Simulation summary

| Formula | Symmetry | Method | Remark | E_surf [J/m^2] |
|---|---|---|---|---|
| orthorhombic Al2Ca2O5(011) slab | Ima2 | r²SCAN | may be polar | 1.70 |